ordered Mg₀.₂₅Cd₀.₇₅Te (Pm), neutral Cd vacancy (V_Cd) (site 1 of 3), 32-atom supercell by DD-r2SCANH (remark: doubtful) -> total magnetization of the cell 2 Bohr magnetons
Mg₆LaIn₂ (P4/mmm) by rMS-RPBEl -> density of states N(E) averaged over approximately EF ± 0.4 eV 0.408 states/eV per atom
Sc₃Ga (P6₃/mmc), (101̄0) surface plane, 10.7 Å thin film by MS0 -> theoretical VBM–CBM gap 0.00 eV
Ge3Zr2TiO9 (P3), Sn substituting for Ge (site 2 of 3), 1 in 9 by DFT-LDA -> theoretical widest gap in the density of states around EF 2.375 eV, theoretical energy gap between occupied and unoccupied states 2.375 eV
HfPt₃Pd₄ (Immm), (100) surface plane, 9.8 Å thin film by r2SCAN+D3(BJ) -> density of states N(E) averaged over approximately EF ± 0.2 eV 0.852 states/eV per atom
Ni₂B (I4/mcm), substitutional Sb impurity at the Ni site (Sb_Ni), substitution level 1/16 by HSE -> energy of substitution 1.46 eV
MgY₂Cu₂ (P4/mbm), (100) surface plane, 11.4 Å thin film by SCAN+rVV10 -> vacuum work function 3.29 eV
Nb₂Ru (P3̄m1), (101̄0) surface plane, 7.8 Å thin film by HSE -> theoretical VBM–CBM gap 0.00 eV
Ta₂Al, slab cut parallel to the (101) plane, approximately 10 Å thick, with B on the outermost Al sites by v2-sregTM -> vacuum work function 3.74 eV
Cu₂HfP₂ (P3̄m1) by vdW-DF2 -> theoretical VBM–CBM gap 0.00 eV
TaV₃Te₈ (P6̄m2) by PBEsol+DMFT -> largest lasting magnetic moment of any d shell in the paramagnetic regime 0.934 Bohr magnetons, max. d-shell μ_inst 2.084 Bohr magnetons
HfTi₂C₂ (R3̄m), (112̄0) surface plane, 4.7 Å thin film by r²SCAN -> surface energy per unit area 2.99 J/m²